RPBE run on Co at the Σ11 (113)[1-10] symmetric tilt grain boundary in fcc Ir, one solute atom per 0.86 nm² (remark: the same calculation in r2SCAN missed its lab check) finished: energy change on moving the solute from a substitutional site in bulk Ir to the most stable segregation site = -0.11 eV